Simulation summary

DFT-r2SCAN predicts that hexagonal NaCaAt3 [#194] (external pressure of 3 GPa) has a volume of 40.6 Å3/atom. DFT-r2SCAN predicts that monoclinic TlCdFBr2 [#11] ((001) in-plane biaxial strain of +1%) has a calculated band gap E_g of 3.65 eV.